Calculated properties

compound	space group	system	method	remark	result
V2Ti2MoC5	R3m, #160	-	r²SCAN	-	mean density of states in a window of roughly ±0.4 eV centred on EF 0.437 states/eV per atom
GdTe2	P4/nmm, #129	(100) surface plane, 6.6 Å thick layer	MACE-MPA-0 (machine-learned potential)	-	specific surface energy 0.57 J/m^2
ordered Zr2CTe0.5Se0.5	P-6m2, #187	(11-20) surface plane, 3.5 Å thick layer	HSEsol	-	E_vac − EF 4.05 eV
AgZnInSe3	Cm, #8	-	BEEF-vdW	doubtful: it includes the strain energy of another functional's geometry	ΔHf -0.49 eV per atom
ordered Zr0.25Ti1.75C	Pm, #6	neutral Ti monovacancy (V_Ti) (site 5 of 5), supercell of 36 atoms	r²SCAN	-	mean density of states in a window of roughly ±0.4 eV centred on EF 0.608 states/eV per atom
BaIrGa2	R-3m, #166	-	PET-OMat-S (machine-learned potential)	-	K0 62 GPa
WMoVSe6	-	neutral Mo-on-Se antisite (next to 2 Mo and 1 W) in a sheet, 27-atom cell	r²SCAN	doubtful	electron affinity 4.44 eV
RuSn2	I4/mcm	-	HSE12s	-	mean density of states in a window of roughly ±0.4 eV centred on EF 0.441 states/eV per atom
Cu2ZrS3	C2/m, #12	(110) surface plane, 10.9 Å thick layer	GGA-PBEsol	-	ionization energy 5.45 eV
CaCu2GeS4	I-42m, #121	(100) surface plane, 11.6 Å thick layer	GGA-PBEsol	-	calculated direct gap Eg,dir 1.253 eV
Ba2As	Fm-3m, #225	-	r²SCAN	-	mean density of states in a window of roughly ±0.2 eV centred on EF 0.615 states/eV per atom; average vF 4.097 10⁵ m/s
MgSc2Ir	-	(110) film, about 9 Å thick (on the ordered crystal's own axes), with Co for the outermost Ir	optB86b-vdW	-	E_vac − EF 3.64 eV